First-principles data

Ca2GaGe4Zn3 [P-4m2], neutral antisite Zn on the Ge sublattice (site 3 of 3), 30-atom supercell | r2SCAN+D3(BJ)-ATM | DOS within ~0.4 eV of EF 0.248 states/eV per atom
InGaS2 [C2/m] | DD-RSH-CAM | computed band-gap energy 2.35 eV
CuIrO5Sr [C2/c], (010) face, 9.4 Å thick | DFT-PBEsol | magnetic moment 0.00 μB per atom
C15 Cr2Zr [Fd-3m], neutral Cr-site vacancy, 24-atom supercell | DFT-r2SCAN | mean outward relaxation of the nearest neighbours around the defect 0.009 Å | largest displacement magnitude among host-lattice atoms 0.082 Å